Calculated properties

Calculations on gaseous Bi(SiH3)2 (name: bis(silyl)bismuth) with ωB97M-V//ωB97X-D3(BJ) yield a Bi 6p share of the extra electron's orbital in the relaxed anion of 88 %, a H 1s share of the extra electron's orbital in the relaxed anion of 7 % and a root-mean-square radius of the extra electron's orbital in the relaxed anion of 2.0 Å.